Task: estimate the r²SCAN, from the Fermi surface result for Li6Sr2Mg intermetallic (space group P-3m1, #164).
Answer: average plasma frequency ωp 3.61 eV

Task: estimate the r²SCAN+rVV10, from the Fermi surface result for Hf3ZnN (hafnium zinc nitride) (space group Cmcm, #63).
Answer: average plasma frequency ωp 3.89 eV

Task: estimate the r²SCAN, from the Fermi surface result for SrNb5Se8 (strontium niobium selenide) (space group C2/m, #12).
Answer: average plasma frequency ωp 1.78 eV

Q: What does r²SCAN, from the Fermi surface give for molybdenum digermanide (space group Pnma, #62)?
A: The average plasma frequency ωp is 1.29 eV.